Computed values

Mn3Fe3GaAs (P-4m2)
functional: DFT (PBE)
electronic DOS in a window of about ±0.4 eV centered on the Fermi energy: 0.692 states/eV per atom
spin polarisation near the Fermi level: -2.30 %
highest spin magnetic moment among all atomic sites: 2.105 Bohr magnetons

SnGe (F-43m)
functional: RPBE
electronic DOS in a window of about ±0.4 eV centered on the Fermi energy: 0.048 states/eV per atom